Computed values

Crystal & Space group & Case & Method & Remark & Result \\
\hline
tetragonal Ca5Bi2O2 & P4/mmm, tetragonal & +3.6% (001) biaxial strain & SOGGA11 & - & median energy of optical transitions 3.731 eV; E_strain 17.40 meV per atom; average in-plane stress (tensile positive) 3.104 GPa \\
trigonal Ag2InGaO4 & P-3m1, trigonal & - & HSE06 & - & median energy of optical transitions 6.757 eV \\
monoclinic tricalcium tungstate & P2_1/c, monoclinic & +2.4% strain along the [100] axis, no transverse cell relaxation & PBEsol & - & median energy of optical transitions 7.427 eV; E_strain 4.356 meV per atom; stress along the uniaxial loading direction (positive for tension) 4.944 GPa \\
tetragonal GeHfO3 & P4mm, tetragonal & - & PBEsol & doubtful: two programs disagree under PBEsol & median energy of optical transitions 6.128 eV \\
trigonal Sr3Ga3Si2SbO14 & P321, trigonal & - & r2SCAN & - & median energy of optical transitions 11.25 eV \\
trigonal Pb2Cd3SnSe6 & P3m1, trigonal & - & MS-PBEl & - & median energy of optical transitions 2.646 eV \\
hexagonal MoWS4 & P-6m2, hexagonal & - & rev-vdW-DF2 & - & median energy of optical transitions 4.163 eV \\
trigonal Mg4ZnHgAs4 & P3m1, trigonal & - & TASK & - & median energy of optical transitions 4.575 eV \\
monoclinic SeOCl2 & P2_1/m, monoclinic & - & rev-vdW-DF2 & - & median energy of optical transitions 4.849 eV \\
BaGe2O3 & C2/c & at 2 GPa & PBEsol & - & median energy of optical transitions 5.282 eV \\
tetragonal tellurium dioxide & P4_2/mbc, tetragonal & - & HSE06+BSE & - & median energy of optical transitions 6.167 eV \\
2H β-gallium selenide & - & +1% [0001] uniaxial strain & LDA & - & median energy of optical transitions 4.457 eV \\